{"formula": "K2Ca2SbP", "sg": "P4mm", "xc": "r2SCAN+rVV10", "absolute value of eQV_zz/h at the antimony nucleus [MHz]": 96.5, "Sb NQR frequency ν_NQR (highest line) [MHz]": 29.0, "EFG tensor eigenvalue Vzz for P [×10²¹ V/m²]": 0.88, "electric field gradient asymmetry η at the phosphorus nucleus": 0.00}
{"formula": "tetragonal BaIn3Al", "sg": "I4mm, tetragonal", "xc": "r2SCAN meta-GGA", "absolute value of eQV_zz/h at the aluminum nucleus [MHz]": 1.76, "Al NQR frequency ν_NQR (highest line) [MHz]": 0.527}
{"formula": "orthorhombic SrCaSn2", "sg": "Pmc2_1, orthorhombic", "xc": "r2SCAN meta-GGA", "absolute value of eQV_zz/h at the calcium nucleus [MHz]": 1.07, "Ca NQR frequency ν_NQR (highest line) [MHz]": 0.227}
{"formula": "monoclinic TiV2Mo6", "sg": "C2/m, monoclinic", "xc": "r2SCAN meta-GGA", "absolute value of eQV_zz/h at the vanadium nucleus [MHz]": 0.766, "V NQR frequency ν_NQR (highest line) [MHz]": 0.151}
{"formula": "trigonal Ca2CoGa6", "sg": "P-3m1, trigonal", "xc": "r2SCAN meta-GGA", "absolute value of eQV_zz/h at the cobalt nucleus [MHz]": 28.0, "Co NQR frequency ν_NQR (highest line) [MHz]": 5.99, "EFG tensor eigenvalue Vzz for Ga [×10²¹ V/m²]": -5.99, "electric field gradient asymmetry η at the gallium nucleus": 0.20, "absolute value of eQV_zz/h at the gallium nucleus [MHz]": 24.8, "Ga NQR frequency ν_NQR (highest line) [MHz]": 12.5}
{"formula": "orthorhombic RhCuZnGa", "sg": "Pmmm, orthorhombic", "xc": "r2SCAN meta-GGA", "absolute value of eQV_zz/h at the gallium nucleus [MHz]": 18.9, "Ga NQR frequency ν_NQR (highest line) [MHz]": 9.66}
{"formula": "K2Li2CeSe4", "sg": "C2/m", "xc": "r2SCAN+rVV10", "absolute value of eQV_zz/h at the lithium nucleus [MHz]": 0.033, "Li NQR frequency ν_NQR (highest line) [MHz]": 0.017, "EFG tensor eigenvalue Vzz for Ce [×10²¹ V/m²]": 6.85, "electric field gradient asymmetry η at the cerium nucleus": 0.02}
{"formula": "monoclinic KLiMg2Br6", "sg": "C2/c, monoclinic", "xc": "r2SCAN+rVV10", "absolute value of eQV_zz/h at the lithium nucleus [MHz]": 0.060, "Li NQR frequency ν_NQR (highest line) [MHz]": 0.030, "EFG tensor eigenvalue Vzz for Mg [×10²¹ V/m²]": 0.59, "electric field gradient asymmetry η at the magnesium nucleus": 0.97, "absolute value of eQV_zz/h at the magnesium nucleus [MHz]": 2.84, "Mg NQR frequency ν_NQR (highest line) [MHz]": 0.756}
{"formula": "BaIr2Ga2", "sg": "I4/mmm", "xc": "r2SCAN meta-GGA", "absolute value of eQV_zz/h at the gallium nucleus [MHz]": 15.5, "Ga NQR frequency ν_NQR (highest line) [MHz]": 7.74}
{"formula": "orthorhombic TaNbAu2", "sg": "Cmm2, orthorhombic", "xc": "r2SCAN meta-GGA", "absolute value of eQV_zz/h at the niobium nucleus [MHz]": 21.4, "Nb NQR frequency ν_NQR (highest line) [MHz]": 3.57}
{"formula": "orthorhombic La2Ni2Zn", "sg": "Immm, orthorhombic", "xc": "r2SCAN meta-GGA", "absolute value of eQV_zz/h at the nickel nucleus [MHz]": 24.2, "Ni NQR frequency ν_NQR (highest line) [MHz]": 12.1, "EFG tensor eigenvalue Vzz for Zn [×10²¹ V/m²]": 7.52, "electric field gradient asymmetry η at the zinc nucleus": 0.63, "absolute value of eQV_zz/h at the zinc nucleus [MHz]": 22.2, "Zn NQR frequency ν_NQR (highest line) [MHz]": 6.23}
{"formula": "CsMnAs", "sg": "P4/nmm", "xc": "r2SCAN+rVV10", "absolute value of eQV_zz/h at the manganese nucleus [MHz]": 20.2, "Mn NQR frequency ν_NQR (highest line) [MHz]": 6.07, "EFG tensor eigenvalue Vzz for As [×10²¹ V/m²]": -0.21, "electric field gradient asymmetry η at the arsenic nucleus": 0.00, "absolute value of eQV_zz/h at the arsenic nucleus [MHz]": 1.54, "As NQR frequency ν_NQR (highest line) [MHz]": 0.772}